Computed values

Task: estimate the DFT-PBEsol result for K3Sc3TeSe5 (space group Cm) (remark: doubtful).
Answer: electron effective mass 0.64 m_e

Q: What does N12 give for In5GaP4Sb2 (space group C222)?
A: The volume is 26.9 Å³/atom.

Q: What does hybrid DFT (HSE06) give for MgCd3As8 (space group C222) (remark: doubtful: it includes the strain energy of another functional's geometry)?
A: The energy of mixing from CdAs2 and MgAs2 in the I4122 structure is -0.128 meV/atom.

Task: estimate the MACE-MPA-0+D3(BJ) (machine-learned potential) result for AgZnHgI5 (space group P1, No. 1).
Answer: bulk modulus 10 GPa

Task: estimate the CHGNet 0.3.0+D3(BJ) (machine-learned potential) result for 1T-stannic selenide (space group P-3m1, No. 164) (+3.38% [11-20]/[0001] shear strain) (remark: doubtful: it relaxed to a cell whose proportions differ from the given one's by over 8%).
Answer: energy relative to the unstrained cell 0.337 meV/atom and shear stress 0.145 GPa

Task: estimate the LC-ωPBE result for Al6NP4As (space group P3m1, No. 156).
Answer: theoretical smallest direct gap 5.720 eV

Q: What does PET-OMat-S (machine-learned potential) give for La2MnO2 (space group I4/mmm, No. 139) (remark: not the ground state; doubtful: it relaxed to a cell whose proportions differ from the given one's by over 8%; without LO-TO splitting)?
A: The highest zone-center phonon is 387 cm-1.

Task: estimate the HSE06+D3(BJ) result for vanadium(IV) sulfide (VS2) (space group P63mc, No. 186).
Answer: magnetic moment 0.33 μB/atom

Task: estimate the PET-MAD-S 1.6 (machine-learned potential) result for Ca6Cu2AuBi3 (space group Immm) (remark: without LO-TO splitting).
Answer: highest zone-center phonon 185 cm-1

Task: estimate the OFR2 result for Au3GaBi2 (space group I4/mmm, No. 139) (in the unit cell of Au3SnBi2) (remark: doubtful).
Answer: density of states within about 0.2 eV of the Fermi level 0.452 states/eV per atom

Task: estimate the HSE06+BSE result for cristobalite-type AlPO4 (space group I-4).
Answer: binding energy of the lowest direct exciton 1.465 eV and refractive index at 589 nm with excitons 1.504
As measured, AlPO4 (berlinite) has a refractive index of 1.529 (at 589 nm, single tabulated index).

Task: estimate the DFT (r2SCAN) result for silver tetracyanoborate (AgBC4N4) (space group P-43m, No. 215).
Answer: lowest optical phonon at the zone centre (negative if imaginary) 38.13 cm⁻¹, mean electronic relative permittivity 2.436, long-wavelength refractive index (mean over directions) 1.561 and birefringence (extraordinary less ordinary index) 0.000